compound, symmetry, system, method, atomic volume [Å³/atom]
Mo3ReS8, Imm2, (001) in-plane biaxial strain of -1%, DFT-LDA, 16
ordered CdS0.8Te0.2, R3m, -, Stillinger-Weber (force field), 26